First-principles data

compound	space group	method	remark	formation energy [eV per atom]	lab value
AuAg	P21/m	optB88-vdW	doubtful: it includes the strain energy of another functional's geometry	0.0	Ag0.5Au0.5 (alloy, Fm-3m): formation enthalpy = -0.95 kcal/mol, or -0.0412 eV/atom (solid solution)
C2F6Se	P21/m	rev-vdW-DF2	-	-1.2	-
Ca3Ta2O3Te4	P63	PBEsol	-	-1.7	-
Sn4GeTe5	I4	MS0	doubtful: it includes the strain energy of another functional's geometry	-0.2	-
Cd2SnO3	P-3m1	HSE06	doubtful: it includes the strain energy of another functional's geometry	-0.9	-
Hf4ZrBN4	I4/m	RPA@r²SCAN	-	-1.6	-
Ga2B2As3Sb	P3m1	PBEsol	-	0.2	-
Y2ZrP3	P-3m1	MACE-MPA-0 (machine-learned potential)	-	-1.5	-
CuNi2IO6	R3	vdW-DF2	doubtful: it includes the strain energy of another functional's geometry	-0.7	-
Cd4Zn2S3Se3	C2/m	SOGGA	doubtful: it includes the strain energy of another functional's geometry	-0.5	-
YCdAsO	P4/nmm	HSE06	-	-1.9	-
Pd2AuIn4	C2/m	HSE06	-	-0.5	-